{"compound": "a free-standing (001) film of 6 cation layers cut from polar orthorhombic (Pca21) HfO2", "system": "polar axis c, 1×2 cell, with 2 × (OH⁻ added on the positive face and H⁺ added on the negative face), doped with 1 La for Hf and 1 F for O per 52 Å² cell, dopants in the outermost cation layer at the polarization's positive face", "method": "PBEsol on r2SCAN+rVV10 geometries", "remark": "the same calculation in r2SCAN+rVV10 missed its lab check", "segregation energy relative to the film center (negative if favorable) [eV per La]": -1.288}